Computed values

Crystal	Symmetry	Case	Theory	Result
Sn2GeSi(101)	I-42d, tetragonal	-	r²SCAN	surface energy 0.9 J/m2
YBC(111)	C2/m, monoclinic	-	r²SCAN	work function 2.9 eV
Cu2SiSe3	Cc, monoclinic	-	r²SCAN, on the structure from B3LYP	electronic permittivity in r2SCAN 10.10
KCuS	Pnma	gap: HSE06, wavelength: 589, thickness: 500	r²SCAN+rVV10 with independent particles and HSE06's gap, at long wavelengths	long-wave refractive index by independent particles 1.94; long-wave birefringence by independent particles 0.329